Computed values

Q: What does r2SCAN meta-GGA give for AgCd (Pm-3m)?
A: The average DOS within approximately ±0.4 eV of the Fermi level is 0.271 states/eV per atom.